Simulation summary

At the r²SCAN ΔSCF on r²SCAN+rVV10 geometries level, a surface O atom (bonded to 3 Al; 2.4 Å below the surface's top heavy atom; one of 14 alike) of fluorinated α-Al2O3(0001), with 5.1 terminal F and 5.1 bridging F per nm² (remark: its lab check passed, but had no case like this) shows an O 1s binding energy (referenced to the vacuum level, calibrated to one measured line) of 539.22 eV, an O 1s relative binding energy (substrate line set to zero) of -0.30 eV, an initial-state term of ΔE_B(O 1s) relative to the substrate line of -0.58 eV and a final-state (screening) contribution to the O 1s binding energy shift from the substrate line of 0.28 eV.
At the r²SCAN with half a core hole level, an O atom (neighbours Zn at 1.88 Å (which has 3 O), Zn at 2.09 Å (4 O), In at 2.13 Å (5 O), In at 2.26 Å (6 O); 2.23 Å from the defect) at an O vacancy (charge +2; the missing O was bonded to 1 Ga and 2 Zn; nearest metals Zn at 1.9 Å, Zn at 2.1 Å, Ga at 2.6 Å, Ga at 3.1 Å and Zn at 3.2 Å) in amorphous In-Ga-Zn-O (In:Ga:Zn = 1:1:2) (remark: such values missed their lab check; a learned potential made the glass) shows a shift in the O K-edge absorption threshold with respect to the same atom without the defect of 0.28 eV and an O K-edge NEXAFS centroid shift referenced to the same atom without the defect of 0.00 eV.
According to B2GP-PLYP-D3(BJ)//ωB97X-D3(BJ), gaseous SiF2(SMe) (name: difluoro(methanethiolato)silicon) (remark: not checked against measurements) has a vertical IP of 8.77 eV, an adiabatic ionization energy of 7.50 eV, a vertical EA of 1.31 eV, an adiabatic electron affinity E_ea of 2.13 eV and a vertical detachment energy of the anion of 2.88 eV.
At the harmonic transition-state theory on RPBE//rev-vdW-DF2 level, the reaction TaCp(CO)2* → TaCp(CO)* + CO* on Si-terminated TaSi2(10-12) (remark: the surface itself rearranges; the barrier may be too low, as DFT didn't follow the whole path) shows a base-10 logarithm of the forward reaction rate constant in s⁻¹ at 200 °C of 9.5, a base-10 logarithm of the forward reaction rate constant in s⁻¹ at 300 °C of 10.2, a base-10 logarithm of the forward reaction rate constant in s⁻¹ at 400 °C of 10.7 and a 300 °C reverse rate constant per site at unit coverages, log10(k/s⁻¹) of 7.1.
According to PBE0-D3(BJ) on r²SCAN+rVV10 geometries, the reaction Si-O + H2O → Si-OH + H-O of one molecule with one Si-O bond in glassy CaMgSi2O6 (site-averaged over 3 representative bonds) (remark: barely checked against measurements; a learned potential made the glass; probably about 0.2 eV too low, to judge by coupled cluster on molecules; the search is unsure in glasses with a metal; at some sites the attacked bond doesn't fully break; includes the molecule's move from another atom, where it may react more easily; at some sites a higher saddle may lie on the way) has a reaction barrier measured from the molecule's most stable state beside the bond of 1.37 eV.
According to DD-RSH-CAM, a magnesium dopant on an yttrium site in YAG (yttrium aluminum garnet) (remark: the host's gap may be too wide; this method missed its lab check) has a (0/−1) charge transition level above the VBM of 2.44 eV and a (0/−1) charge transition level below the CBM of 5.65 eV.
According to scalar-relativistic CCSD(T), the fluorine–sulfur neutral-atom pair in isolation (lowest-lying state found, measured from the free-atom dissociation limit) (remark: not checked against measurements) has an interatomic potential energy U(r) at r = 1.4 Å of -2.634 eV.
At the ωB97M-V//r²SCAN+rVV10 level, a freestanding MoS2 monolayer with adsorbed TiF4 (adsorbed without dissociation, 0.72/nm²) (remark: not checked against measurements) shows a binding energy to the surface (negative if bound) of -0.35 eV.
According to r²SCAN-D4//ωB97X-D3(BJ), gas-phase negative ion formation via e⁻ + GaH(PH3) → Ga(PH3) + H⁻ (remark: not checked against measurements) has a thermodynamic threshold (T = 0 K) of 2.00 eV.
According to HSE06 on r²SCAN+rVV10 geometries, wurtzite AlN with O on 6.25% of the anion sites and compensating vacancies on 2.08% of the cation sites (stress-free, Al47N45O3 cell, uniform polarization reversal through the layered hexagonal structure) (remark: not checked against measurements) has a ferroelectric switching barrier of 205.2 meV per formula unit.
At the rev-vdW-DF2 level, NH adlayer on the Si-terminated CoSi2 (111) facet (slab area 1.12 × 10⁻¹⁴ cm² per cell) (remark: the surface itself rearranges; at best metastable in rev-vdW-DF2; lies above a mixture of thinner and denser layers in rev-vdW-DF2) shows a φ (coverage 13.5 nm⁻²) of 3.85 eV and a mean Bader charge per adsorbate at 13.5 per nm² of -1.35 e.
According to optB88-vdW//rev-vdW-DF2, an acac overlayer on the (0001) face of ruthenium (1.59 nm² cell, acac: acetylacetonate) (remark: not checked against measurements; a forced packing, past saturation) has a Ē_f per adsorbate (θ = 5.0 nm⁻², zero of energy: CH4(g), H2O(g), H2(g)) of 4.76 eV.
At the one-shot HSE06 on r²SCAN+rVV10 orbitals and geometries level, a (11-20)-cut slab of B4 (wurtzite, P63mc) GaN with 3 cationic layers and vacuum on both sides (clean surface) (remark: this method missed its lab check; the k-mesh can miss a band edge) shows an average bulk-referenced IP of the two surfaces of 6.40 eV.
At the DFT-r2SCAN level, an O atom (bonded to 1 Ga and 3 Zn; to 1 Ga and 2 Zn without the defect; 2.72 Å from the defect) at an O vacancy holding one H (charge -1; as H on metal; the missing O was bonded to 1 Ga and 2 Zn; nearest metals Zn at 1.8 Å, Zn at 2.1 Å, Zn at 2.7 Å, Zn at 2.7 Å and Ga at 2.9 Å) in a-Ga-Zn-O (cation ratio Ga:Zn = 1:5) (remark: not checked against measurements; a learned potential made the glass; metals trap two of the electrons, and in HSE06 such forms are almost never as stable as charge +1; without the cell's charged background, about 0.2 eV higher per unit of positive charge; with the core hole its sign may differ) shows an initial-state oxygen 1s core-electron binding energy minus its mean value in the film without defects of -0.23 eV and an initial-state chemical shift of the O 1s XPS binding energy from the same atom's defect-free value of 0.15 eV.
At the HSE06 (partly with r²SCAN force constants) + T-matrix and Boltzmann transport level, a chlorine dopant on an arsenic site in ZB indium(III) arsenide (charge +2, defect conc. 1E20 cm-3, w/o free-carrier scattering) (remark: the same calculation in r2SCAN missed its lab check on dopants that give free carriers; the defect's scattering is probably a little low) shows a phonon thermal conductivity degradation (T = 300 K) of 62 % and an extra thermal resistivity at room temperature of 59 m K/kW.
According to B2GP-PLYP-D3(BJ)//ωB97X-D3(BJ), the reaction SiFBr2I(g) → SiBr2I(g) + F(g) (remark: not checked against measurements) has a bond dissociation energy at 0 K of 6.22 eV.